r2SCAN+U run on Na2CuCrF7 (Pnma, no. 62) finished: nearest-neighbour Cr–F distance = 1.90 Å, nearest-neighbour Cu–F distance = 1.90 Å, nearest-neighbour Na–F distance = 2.23 Å
r2SCAN run on Sc3PdGa3Si2 (P-62m, no. 189) finished: nearest-neighbour Ga–Si distance = 2.52 Å, nearest-neighbour Pd–Ga distance = 2.60 Å, nearest-neighbour Sc–Pd distance = 2.77 Å
r2SCAN+rVV10 run on Tl2HgO2 (P21/c, no. 14) finished: nearest-neighbour Hg–O distance = 1.99 Å, nearest-neighbour Tl–O distance = 2.44 Å
r2SCAN run on Y2NbPt3Si4 (P-4m2, no. 115) finished: nearest-neighbour Pt–Si distance = 2.41 Å, nearest-neighbour Nb–Si distance = 2.56 Å, nearest-neighbour Y–Si distance = 3.17 Å